Calculated properties

Within RPBE, a (110)-oriented Y4C5 surface [#55] (remark: on (110), next to Y) is found to have a RPBE energy of H2 fragments coadsorbed on neighboring sites of -2.33 eV.
chekhovichite (Bi2Te2O5(TeO3)2) was studied in r²SCAN, averaged at 300 K, over all directions, where its direction-averaged hole mass equals 5.88 m0.
Within r²SCAN, against HSE06's band edges, interstitial H in AgZn3InS5 [P1] is found to have a donor CTL below the CB minimum of 0.49 eV, a depth of the defect's deepest level from the nearer band edge of 0.49 eV, an EA − EV of 1.92 eV and an E_f(H_i⁺, EF = E_VBM) of -0.01 eV.
Within the study of doping limits (r²SCAN, against HSE06's band edges), BiAl2Se4 [#126] is found to have an n-type doping limit (E_CBM − EF) of 0.42 eV.
Within r²SCAN+rVV10, a (20-1)-oriented FeRhSb6 surface [#12] is found to have a γ_surf of 1.09 J m-2.
The (001) surface of Sr4Ca11CrO16 [I4/mmm] was studied in r²SCAN (remark: may be polar), where its γ_surf equals 0.62 J m-2.
clinopyroxene MgGeO3 was studied in derived from a search for surface states (r²SCAN) (remark: may differ on a face or cut of like energy), where its surface-to-bulk band gap ratio (semilocal DFT) equals 97 %.
CaY2S4 [Pnma] was studied in HSE, where its theoretical minimum vertical gap between the valence and conduction bands equals 2.46 eV.